DFT results

Calculations on a surface Hf atom (bonded to 6 O, and to N of the adsorbate; 1.5 Å below the adsorbate-free surface's top heavy atom; one of 2 alike) beside intact adsorbed Al(NMe2)3 on hydroxylated monoclinic HfO2(-111), with 2.3 terminal OH and 2.3 bridging OH per nm² (coverage 0.76 per nm²) with r2SCAN on r2SCAN+rVV10 geometries yield a Bader effective charge of hafnium in the ground state of 2.66 e.